| Compound | Case | Theory | Remark | Result |
|---|---|---|---|---|
| near-interface V_Ge for HfO2/SiO2 on Si0.75Ge0.25(001) with the in-plane lattice constant of Si | interface 4 (lower Si0.75Ge0.25 (001) vs SiO2), 1.7 Å into Si0.75Ge0.25, site with 4 Si bonds | DFT-HSE06 | one site in one model; the defect moves or rebonds away from this site; its rebonding leaves an atom further out short of a bond | net magnetic moment (spin only) in charge state +2 0.00 μB; shortest Si···Si separation across the vacancy, charge state +2 2.31 angstrom; Hirshfeld spin population of the most spin-polarized atom, Ge, charge state +2 -0.18 μB |
| Si-site vacancy close to the SiO2/Si0.75Ge0.25(001) interface with relaxed Si0.75Ge0.25 | 1.2 Å into the Si0.75Ge0.25 from interface 1, at a site bonded to 1 Ge + 1 O + 2 Si | DFT-HSE06 | one site in one model; its rebonding leaves an atom further out short of a bond | net magnetic moment (spin only) in charge state 0 0.00 μB; shortest Si–Ge separation across the vacancy, charge state 0 2.60 angstrom |
| an O vacancy with added S near the interface of Al2O3 on cation-terminated In0.5Ga0.5As(001) | 0.1 Å into the In0.5Ga0.5As from interface 1, the upper cation-terminated (001) face of In0.5Ga0.5As against Al2O3 | DFT-HSE06 | one site in one model | net magnetic moment (spin only) in charge state 0 0.00 μB; nearest-neighbour distance of the S atom (S–Al), q = 0 2.233 angstrom; IAO partial charge on S (charge state 0) -0.36 e |
| Au adsorbed on free-standing single-layer BiOCl | - | DFT-HSE06 | the same atoms are lower as another defect; such sites, shapes and spins missed their lab check | spin magnetic moment per supercell, charge state +2 1 μB; distance from Au to the nearest Cl atom, charge state q = +2 2.28 angstrom; height of gold above the surface atomic plane of the 2D layer (charge state +2) 0.77 angstrom; Bader net charge on gold in charge state +2 0.39 e; spin magnetic moment per supercell, charge state +1 0.0 μB; distance from Au to the nearest Cl atom, charge state q = +1 2.29 angstrom |
| interstitial O near the interface of amorphous SiO2 on amorphous InGaZnO4 (model 2) | in amorphous InGaZnO4, 4.0 Å from interface 2, coordinated by 2 In and 1 Zn in charge state +1 and by 2 In and 1 Zn in charge state -2 | DFT-HSE06 | one site in one model; the defect moves or rebonds away from this site | net magnetic moment (spin only) in charge state 0 0.00 μB; nearest-neighbour distance of the O atom (O–Zn), q = 0 1.969 angstrom; IAO partial charge on O (charge state 0) -0.97 e |
| interstitial H near the interface of orthorhombic HfO2(100) on amorphous Al2O3 | 3.5 Å into the amorphous Al2O3 from interface 1, bonded to 1 O at charge +1, bonded to 2 Al at charge -1 | DFT-HSE06 | one site in one model | net magnetic moment (spin only) in charge state -1 0.00 μB; nearest-neighbour distance of the H atom (H–Al), q = -1 1.703 angstrom; IAO partial charge on H (charge state -1) -0.27 e |
| dangling bond on a Si atom back-bonded to three Si atoms, with S added, near the interface between HfO2 and Si(001) | at a depth of 0.6 Å in Si, measured from interface 1 between its upper (001) face and HfO2 | DFT-HSE06 | one site in one model; the passivant also bonds to other atoms; its depth differs with its charge | net magnetic moment (spin only) in charge state -1 0.00 μB; nearest-neighbour distance of the S atom (S–Si), q = -1 2.111 angstrom; IAO partial charge on S (charge state -1) -0.52 e |
| N on O's site near the interface of amorphous HfO2 on amorphous In3GaZn2O8 | 6.4 Å into the amorphous In3GaZn2O8 from interface 1, at a site bonded to 1 Ga + 2 In + 1 Zn | DFT-HSE06 | one site in one model; its depth differs with its charge | net magnetic moment (spin only) in charge state +4 1 μB; nearest-neighbour distance of the N atom (N–O), q = +4 1.304 angstrom; IAO partial charge on N (charge state +4) 0.03 e; Hirshfeld spin population of the most spin-polarized atom, N, charge state +4 0.56 μB |
| regular Si atom (as a self-trapping site) near the interface of SiO2 on the polar faces of 4H-SiC | SiO2/4H-SiC interface #2 (C-face, (000-1)), 5.3 Å on the amorphous SiO2 side, bonded to 4 O | DFT-HSE06 | one site in one model | net magnetic moment (spin only) in charge state 0 0.00 μB |
| a regular Si atom (as a self-trapping site) near the interface of HfO2/SiO2 on Si(001) (model 2) | 2.3 Å into the amorphous SiO2 from interface 3, the second interface of SiO2 with HfO2, at a site bonded to 4 O | DFT-HSE06 | one site in one model | net magnetic moment (spin only) in charge state 0 0.00 μB |
| an O vacancy with added S near the interface of amorphous La2O3 on amorphous SiO2 | 1.8 Å into the amorphous La2O3 from interface 1 | DFT-HSE06 | one site in one model; the defect moves or rebonds away from this site; its depth differs with its charge | net magnetic moment (spin only) in charge state +2 0.00 μB; nearest-neighbour distance of the S atom (S–O), q = +2 1.701 angstrom; IAO partial charge on S (charge state +2) -0.01 e |
| Al vacancy near the interface of Si3N4 on polar Al0.25Ga0.75N surfaces | 3.9 Å inside Al0.25Ga0.75N from its N-polar (000-1) interface with Si3N4 (interface 2), bonded to 4 N | DFT-HSE06 | one site in one model; the defect moves or rebonds away from this site | net magnetic moment (spin only) in charge state +2 1 μB; shortest N···N separation across the vacancy, charge state +2 1.42 angstrom; Hirshfeld spin population of the most spin-polarized atom, N, charge state +2 0.59 μB |
| O_i point defect near the interface of a-Al2O3 on a-In3GaZn2O8 | 7.3 Å into the amorphous In3GaZn2O8 layer from interface #2, charge-+2 geometry bonded to 1 In + 1 O + 1 Zn, charge--2 geometry bonded to 2 In + 2 Zn | DFT-HSE06 | one site in one model | net magnetic moment (spin only) in charge state +1 1 μB; nearest-neighbour distance of the O atom (O–O), q = +1 1.442 angstrom; IAO partial charge on O (charge state +1) -0.54 e; Hirshfeld spin population of the most spin-polarized atom, O, charge state +1 0.80 μB |
| a Ga vacancy near the interface of pseudomorphic Al0.25Ga0.75N on GaN(0001) | 1.0 Å into the GaN from interface 1, the Ga face, (0001), of GaN against Al0.25Ga0.75N, at a site bonded to 4 N | DFT-HSE06 | one site in one model; the defect moves or rebonds away from this site | net magnetic moment (spin only) in charge state +2 1 μB; shortest N···N separation across the vacancy, charge state +2 1.43 angstrom; Hirshfeld spin population of the most spin-polarized atom, N, charge state +2 0.43 μB |
| N_Si with additional H near the SiO2/Si(001) interface of model 3 | z = 3.9 Å into Si, with z = 0 at interface 1 | DFT-HSE06 | one site in one model | net magnetic moment (spin only) in charge state 0 0.00 μB |
| missing oxygen atom near the interface of o-HfO2(100) on a-SiO2 | 1.8 Å into orthorhombic HfO2 from interface 1, site bonded to 3 Hf | DFT-HSE06 | one site in one model | net magnetic moment (spin only) in charge state -2 0.00 μB; shortest Hf···Hf separation across the vacancy, charge state -2 3.34 angstrom |
| missing oxygen atom near the interface of o-Hf0.5Zr0.5O2(100) on a-Al2O3 | depth 5.9 Å into o-Hf0.5Zr0.5O2 measured from interface 1, 1 Hf + 2 Zr coordination | DFT-HSE06 | one site in one model | net magnetic moment (spin only) in charge state -1 1 μB; shortest Hf–Zr separation across the vacancy, charge state -1 3.39 angstrom; Hirshfeld spin population of the most spin-polarized atom, Zr, charge state -1 0.36 μB |
| near-interfacial nitrogen vacancy in the Al2O3/Al0.25Ga0.75N(0001) system | 0.9 Å into the Al0.25Ga0.75N from interface 2 (N-face (000-1) Al0.25Ga0.75N against Al2O3), site bonded to 1 Al + 3 Ga | DFT-HSE06 | one site in one model | net magnetic moment (spin only) in charge state +2 1 μB; shortest Ga···Ga separation across the vacancy, charge state +2 3.47 angstrom; Hirshfeld spin population of the most spin-polarized atom, Ga, charge state +2 0.19 μB |
| Si vacancy near the Si2N2O/Si(001) interface | 5.2 Å into the Si from interface 1, Si coordination 4 | DFT-HSE06 | one site in one model | net magnetic moment (spin only) in charge state +1 1 μB; shortest Si···Si separation across the vacancy, charge state +1 2.72 angstrom; Hirshfeld spin population of the most spin-polarized atom, Si, charge state +1 0.42 μB |
| As on In's site near the interface of HfO2 on In-terminated InAs(001) | 6.7 Å into the InAs from interface 2, the lower cation-terminated (001) face of InAs against HfO2, at a site bonded to 4 As | DFT-HSE06 | one site in one model | net magnetic moment (spin only) in charge state +1 1 μB; nearest-neighbour distance of the As atom (As–As), q = +1 2.549 angstrom; IAO partial charge on As (charge state +1) 0.26 e; Hirshfeld spin population of the most spin-polarized atom, As, charge state +1 0.15 μB |
| Ge vacancy near the HfO2/Ge(001) interface | in Ge, 1.8 Å from interface 1 (upper Ge(001) face in contact with HfO2), site coordinated by 4 Ge | DFT-HSE06 | one site in one model | net magnetic moment (spin only) in charge state -4 0.00 μB; shortest Ge···Ge separation across the vacancy, charge state -4 2.77 angstrom |
| an O vacancy with added N near the interface of amorphous Al2O3 on amorphous InGa3Zn2O8 | 1.2 Å into the amorphous Al2O3 from interface 1 | DFT-HSE06 | one site in one model; the passivant doesn't stay bonded at the defect | net magnetic moment (spin only) in charge state +5 0.00 μB; nearest-neighbour distance of the N atom (N–O), q = +5 1.197 angstrom; IAO partial charge on N (charge state +5) 0.36 e |
| interstitial H near the interface of Al2O3 on In-terminated InAs(001) | 2.1 Å into the InAs from interface 2, the lower cation-terminated (001) face of InAs against Al2O3, bonded to 1 As at charge +1, bonded to 1 In at charge -1 | DFT-HSE06 | one site in one model | net magnetic moment (spin only) in charge state +1 0.00 μB; nearest-neighbour distance of the H atom (H–As), q = +1 1.517 angstrom; IAO partial charge on H (charge state +1) 0.04 e |
| V_O near the interface of amorphous HfO2 deposited on monolayer WS2 | 5.1 Å deep in the a-HfO2 layer measured from interface 2, bonded to 3 Hf | HSE06+D3(BJ) | one site in one model; the defect moves or rebonds away from this site | net magnetic moment (spin only) in charge state +2 0.00 μB; shortest Hf···Hf separation across the vacancy, charge state +2 3.41 angstrom |